Simulation summary

Cu substituting for Co at the Σ11 (113)[1-10] symmetric tilt grain boundary in fluorite CoSi2, substituting on the most compressed Co site, one solute atom per 0.94 nm² by r2SCAN (remark: not checked against measurements) => solute binding energy relative to a substitutional site in bulk CoSi₂, negative if bound 0.66 eV
C on an interfacial Si site (coincidence interface, Si-terminated CoSi₂(111) / β-Si₃N₄(0001)), area per solute 0.49 nm², supercell with 4:1 surface cells, rotation angle 0°, in-plane strains in Si₃N₄ of -1.2% and -1.2% by RPBE (remark: not checked against measurements; an idealized interface, with no sites tried inside the Si3N4) => impurity segregation energy at the most favourable site with respect to a substitutional lattice site in bulk CoSi₂ (negative = exothermic) -0.68 eV
S substituting for Co at the coincidence interface of Si-terminated CoSi2(111) with N-terminated wurtzite AlN(000-1), area per solute 1.10 nm², supercell with 9:13 surface cells, rotation angle 13.9°, in-plane strains in AlN of 0.7% and 0.7% by RPBE (remark: not checked against measurements; an idealized interface, with no sites tried inside the AlN; the solute relaxes over 1 Å off that site) => impurity segregation energy at the most favourable site with respect to a substitutional lattice site in bulk CoSi₂ (negative = exothermic) -0.83 eV
S substituting for Co at the coincidence interface of Si-terminated CoSi2(111) with Si-terminated 3C-SiC(111), solute at the most open of the Co sites, 1.10 nm² of interface per solute, matching 9:13 surface unit cells, rotated 13.9°, SiC at 1.5% and 1.5% strain by r2SCAN (remark: not checked against measurements; an idealized interface, with no sites tried inside the SiC) => solute binding energy relative to a substitutional site in bulk CoSi₂, negative if bound 0.06 eV
substitutional B on the Si site at the Si-terminated CoSi₂(111)/Ta-terminated WC-type TaN(0001) coincidence interface, area per solute 0.86 nm², supercell with 7:12 surface cells, rotation angle 10.9°, in-plane strains in TaN of -2.2% and -2.2% by PBEsol (remark: not checked against measurements; an idealized interface, with no sites tried inside the TaN) => impurity segregation energy at the most favourable site with respect to a substitutional lattice site in bulk CoSi₂ (negative = exothermic) -1.74 eV
S substituting for Co at the coincidence interface of Si-terminated CoSi2(111) with Ti(0001), substituting on the most open Co site, one solute atom per 0.86 nm², matched at 7:12 surface cells, rotated by 10.9°, Ti strained by -2.2% and -2.2% by r2SCAN (remark: not checked against measurements; an idealized interface, with no sites tried inside the Ti; the partner has distorted; a lower, rearranged form isn't counted; the host has moments that may be an artifact; the interface was relaxed in a higher electronic state) => solute binding energy relative to a substitutional site in bulk CoSi₂, negative if bound 0.06 eV
Co substituting for Si at the coincidence interface of Si-terminated CoSi2(111) with two sheets of graphene, one antisite defect per 1.10 nm², 3:7 surface-cell match, 10.9° rotation, graphene strains of 0.1% and 0.1% by rev-vdW-DF2 (remark: not checked against measurements; an idealized interface, with no sites tried inside the graphene; the antisite atom relaxes over 1 Å off that site) => impurity segregation energy at the most favourable site with respect to a substitutional lattice site in bulk CoSi₂ (negative = exothermic) -0.85 eV
Si substituting for Co at the coincidence interface of Si-terminated CoSi2(111) with Ru(0001), 1 antisite per 0.86 nm², 7:13 surface-cell coincidence, twist 5.2°, Ru strain 2% and 2% by RPBE (remark: not checked against measurements; an idealized interface, with no sites tried inside the Ru) => impurity segregation energy at the most favourable site with respect to a substitutional lattice site in bulk CoSi₂ (negative = exothermic) -0.98 eV